Calculated properties

## reduced-density amorphous InGaZnO4 (ρ = 4.75 g cm⁻³), O atom (bonded to 2 In and 1 Ga; 2.84 Å from the defect) at an O vacancy holding one H (charge -1; as H on metal; the missing O was bonded to 2 Ga and 1 Zn; nearest metals Zn at 1.7 Å, Ga at 1.7 Å, Ga at 2.9 Å, Ga at 3.5 Å and In at 3.8 Å)
LAK on r2SCAN geometries results
remark: such values missed their lab check; a learned potential made the glass; metals trap two of the electrons, and in HSE06 such forms are almost never as stable as charge +1
quadrupole coupling C_Q of ¹⁷O: 5.17 MHz